{"formula": "GaAlN2", "sg": "Cm, no. 8", "case": "neutral Al self-interstitial, simulation box of 36 atoms", "xc": "LDA", "remark": "doubtful", "net magnetic moment of the simulation cell (spin only) [μB]": 0.002, "largest local magnetic moment (spin contribution) [μB]": 0.000}